MS-PBEl run on ZnAl2O4 spinel, -3% biaxial strain parallel to (110) finished: theoretical smallest direct gap = 4.341 eV